Simulation summary

| compound | system | method | remark | segregation energy from interstitial solution in bulk silicon to the energetically most favourable site (negative if bound) [eV] |
|---|---|---|---|---|
| interstitial Cu at the Σ5 (210)[001] symmetric tilt grain boundary in diamond-cubic Si | charge +1, one solute atom per 0.99 nm² | DFT-r2SCAN | not checked against measurements; no finite-size charge correction | -0.48 |